| crystal | space group | theory | electron effective mass [m_e] |
|---|---|---|---|
| Be₂CsPH₂ | Cmcm | r²SCAN | 0.53 |
| Lu₂SrK₇B₁₅O₃₀ | R32 | r²SCAN | 0.63 |
| CsNiC₂N₂Cl | I4/mmm | r²SCAN | 8.20 |
| strontium nitride fluoride (Sr₂NF) | I4₁/amd | r²SCAN | 0.34 |
| KZn₂HP₂O₈ | P1̄ | r²SCAN | 0.54 |
| PuK₃Sb₂Te₆ | C2/m | r²SCAN+rVV10 | 18.00 |
| Cu₂SrBaSe₂F₂ | P4mm | r²SCAN | 0.33 |
| YCmSe₃ | Cmcm | r²SCAN+rVV10 | 0.61 |
| RbTmP4O12 | P21/c | r²SCAN | 0.53 |
| C₁₀H₉F₂N₃O | P1̄ | r²SCAN+rVV10 | 5.70 |
| Ca₂TeAt₂ | P3̄m1 | r²SCAN+rVV10 | 0.55 |
| magnesium heptaboride (MgB₇) | Imma | r²SCAN | 0.62 |
| C₁₂H₁₄N₆O | Cc | r²SCAN+rVV10 | 8.20 |
| strontium copper cadmium phosphide (Sr₃Cu₂Cd₂P₄) | P3̄m1 | r²SCAN | 0.62 |
| cesium bismuth zinc selenide (Cs₂Bi₂ZnSe₅) | Pnma | r²SCAN+rVV10 | 0.41 |
| Fe₃B₂O₆ | Pnnm | r²SCAN+U | 1.30 |